First-principles data

Q: What does r2SCAN+rVV10 give for an unsupported (001) nanosheet comprising 6 cationic layers of m-ZrO2 (P21/c) (NH3 coverage of 1 per 27 Å² on each side) (remark: not checked against measurements)?
A: The spacing between cation layers 1 and 2 (counted from the surface, mean of both faces) is 2.626 Å, the spacing between cation layers 2 and 3 (counted from the surface, mean of both faces) is 2.620 Å and the spacing between cation layers 3 and 4 (counted from the surface, mean of both faces) is 2.623 Å.

Q: What does r2SCAN+rVV10 give for a freestanding HfO2 membrane with (112) faces and 8 cation layers, derived from the tetragonal P42/nmc polymorph (3 O removed from each face of the 36 Å² slab cell with 2 F added for each one, indexed using cell edges of 3.6, 3.6 and 5.2 Å) (remark: not checked against measurements; the film left that phase as it relaxed, and what it became depends on the search)?
A: The spacing between cation layers 1 and 2 (counted from the surface, mean of both faces) is 1.732 Å, the spacing between cation layers 2 and 3 (counted from the surface, mean of both faces) is 1.964 Å, the spacing between cation layers 3 and 4 (counted from the surface, mean of both faces) is 1.909 Å and the spacing between cation layers 4 and 5 (counted from the surface, mean of both faces) is 1.801 Å.

Task: estimate the r2SCAN+rVV10 result for an unsupported (011) nanosheet comprising 8 cationic layers of m-Hf0.5Zr0.5O2 (P21/c) (4 H2O adsorbed on each side of the slab per 38 Å² cell, alternating Hf and Zr cation planes) (remark: not checked against measurements; some molecules are loosely bound and turn easily; sensitive to the arrangement of H).
Answer: spacing between cation layers 1 and 2 (counted from the face with the higher vacuum level) 1.582 Å, spacing between cation layers 2 and 3 (counted from the face with the higher vacuum level) 2.125 Å, spacing between cation layers 3 and 4 (counted from the face with the higher vacuum level) 1.564 Å, spacing between cation layers 4 and 5 (counted from the face with the higher vacuum level) 2.135 Å, spacing between cation layers 5 and 6 (counted from the face with the higher vacuum level) 1.565 Å and spacing between cation layers 6 and 7 (counted from the face with the higher vacuum level) 2.122 Å